Calculated properties

DFT (r2SCAN) gives La3InSn4 (space group Fmm2) a bulk modulus of 56 GPa.
DFT (r2SCAN) gives ThCd₃ intermetallic (space group P6₃/mmc, no. 194) an imaginary part of the interband dielectric function at 3 eV of 8.3 and an imaginary part of the interband dielectric function at 5 eV of 10.
r²SCAN+rVV10 predicts that C₈H₁₈Cl₂Cu₂S₂ (space group P2₁/c, no. 14) has a valence-band separation E_v1 − E_v2 of 0.00 eV.
DFT (r2SCAN) predicts that zirconium rhodium germanide (Zr₂Rh₃Ge) (space group P6₃/mmc, no. 194) has an imaginary part of the interband dielectric function at 3 eV of 18 and an imaginary part of the interband dielectric function at 5 eV of 9.7.
r²SCAN+U shifted to the HSE06 gap predicts that BiIn2CrO6 (space group R3) has a direct absorption edge (α = 1 μm⁻¹) of 3.50 eV, a theoretical onset–gap separation (E_onset − E_gap) of 0.00 eV, a direct absorption edge (α = 10 μm⁻¹) of 3.62 eV, a direct-transition absorption coefficient α(589 nm) of 0.00 per μm and a theoretical maximum power conversion efficiency of a 0.5 μm thick solar cell from direct absorption of 1.3 %.
DFT (r2SCAN) gives Na₂ThP₂O₈ (space group C2/c, no. 15) a shortest P–O bond length of 1.53 Å, a shortest Th–O bond length of 2.33 Å and a shortest Na–O bond length of 2.35 Å.
DFT (r2SCAN) gives Sr₂Rh₄CuSn₃ intermetallic (space group P4̄m2, no. 115) a modulus of elasticity in shear of 32.0 GPa, a Young's modulus of 87.0 GPa, a lateral contraction ratio ν of 0.36, a volumetric mass density of 7.90 g cm⁻³, a bulk modulus (K) of 101 GPa and an A^U of 0.23.
DFT (r2SCAN) predicts that Zr2Ti2Zn (space group C2/c) has a stiffness matrix element C44 of 16.7 GPa, a stiffness matrix element C55 of 46.5 GPa, a stiffness matrix element C66 of 54.8 GPa, a stiffness matrix element C15 of 6.4 GPa, a stiffness matrix element C25 of -1.1 GPa and a stiffness matrix element C35 of -9.1 GPa.